At the rev-vdW-DF2 level, the band of the symmetric Si-C stretch of CH3 bonded to Si (one mode per cell) at the reacting site after the step O-H* + SiMe3(NEt2) → O-SiMe2(NEt2)* + CH4 on α-cristobalite SiO2(101) surface with 4.9 single silanol groups per nm² (in-plane cell area of 1.6 nm²) (remark: the product may have lower forms) shows a mean bond length ⟨r⟩ of the stretching bonds of 1.866 Å.